Ag₂AuVSe₄ [P4̄2m] / DFT (LDA) (remark: doubtful: it includes the strain energy of another functional's geometry) / enthalpy of mixing ΔH_mix from the P4̄3m end members Au₃VSe₄ and Ag₃VSe₄ -0.121 meV/atom